Calculated properties

| compound | space group | functional | remark | result |
|---|---|---|---|---|
| tetragonal NaPZn | P4/nmm, no. 129 | LAK | - | density 3.51 g/cm³; energy above competing phases 28 meV/atom |
| orthorhombic KScSe4Sr2 | Cmmm, no. 65 | G₀W₀@r²SCAN, before the exciton | - | calculated band gap by G0W0, before the exciton 3.49 eV |
| orthorhombic HfTa2V6 | Imma, no. 74 | DFT-PBE | - | shear modulus 25 GPa; Young's modulus 71 GPa |
| monoclinic CIPa | C2/m, no. 12 | r²SCAN+rVV10 | the magnetic order is undecided | magnetic moment 0.00 μB per atom |